Task: estimate the MACE-MPA-0 (machine-learned potential) result for HfMoCo2Si2 in Pmn21.
Answer: lowest optical phonon frequency at Γ (imaginary shown as negative) 101.0 cm^-1

Q: What does r2SCAN give for a freestanding sheet of ReTe₂?
A: The average DOS within approximately ±0.2 eV of the Fermi level is 0.603 states/eV per atom.

Q: What does PET-OMat-S (machine-learned potential) give for orthorhombic BaCdOSe in Cmcm?
A: The lowest optical phonon frequency at Γ (imaginary shown as negative) is -82.26 cm^-1.

Task: estimate the PBEsol result for monoclinic HfSi₄Ti₃ in Pm (-2% biaxial strain in the (001) plane).
Answer: longest center-to-vertex distance in the Ti coordination polyhedron 2.827 Å and out-of-plane strain normal to (001) 1.866 %

Q: What does PBEsol give for MgCd2ZnO4 in Cm?
A: The cell parameter a is 12.64 Å, the unit-cell parameter b is 3.388 Å, the lattice parameter c is 5.837 Å, the volumetric mass density is 5.664 g/cc, the mean distance to the closest neighbouring atom is 2.018 Å and the angle between the a and c axes of the conventional cell is 117.4 deg.

Task: estimate the r2SCAN result for tetragonal O₆Pb₂TiZr in P4mm.
Answer: computed band gap 2.0 eV

Q: What does PBE give for cubic BaHf₂O₆Sr in Fm-3m (-1.5% biaxial strain in the (001) plane)?
A: The computed band gap is 3.7 eV.

Q: What does PET-OMat-S (machine-learned potential) give for orthorhombic CoFe₂Mn in Pmmm?
A: The average volume per atom is 11 Å³/atom.

Q: What does PBEsol give for OZn?
A: The volumetric mass density is 5.697 g/cc, the mean distance to the closest neighbouring atom is 1.973 Å, the cell parameter a is 3.238 Å, the lattice parameter c is 5.226 Å and the average of the 4 shortest interatomic distances from the O site is 1.975 Å.
In experiments on it, the density is 5.61 g/cm³ (zincite) and a = 3.24, c = 5.18 Å (298 K).

Task: estimate the revPBE result for tetragonal CuGaSi in P4/nmm (remark: doubtful).
Answer: average DOS within approximately ±0.4 eV of the Fermi level 0.280 states/eV per atom

Task: estimate the PET-OMat-S (machine-learned potential) result for orthorhombic P₂Sr₂Zn in Ibam.
Answer: bulk modulus 48 GPa

Task: estimate the PBEsol result for cubic Mg₄O₈SiTi in F-43m.
Answer: bulk modulus 171 GPa

Task: estimate the r2SCAN result for cubic C₄Si₃Sn in P-43m (+1.6% uniaxial strain along [111]).
Answer: static dielectric constant κ 11

Task: estimate the PBEsol result for tetragonal C₅Hf₄Nb in I4/mmm.
Answer: cell parameter a 3.235 Å, lattice parameter c 22.82 Å, volumetric mass density 12.06 g/cc and mean distance to the closest neighbouring atom 2.262 Å

Task: estimate the HSE06@PBE result for orthorhombic PtRb₂S₂ in Immm.
Answer: computed band gap 2.3 eV

Q: What does r2SCAN give for orthorhombic InN₃ScY in Imm2 (remark: doubtful: it includes the strain energy of another functional's geometry)?
A: The ΔE_f is -1.3 eV/atom.